First-principles data

a Si dangling bond (backed by three C) near the interface of nitrided SiO2 on the polar faces of 4H-SiC, 0.7 Å into the 4H-SiC from interface 1, the Si face, (0001), of 4H-SiC against nitrided SiO2, total charge 0, reaction: Si-F + H2O → Si-OH + HF / r2SCAN+rVV10 (remark: one path at one site in one model; an end point may not be fully relaxed; the path dips below its start; not checked against measurements) / IS energy vs. isolated neutral passivated site + H2O(g): 0.04 eV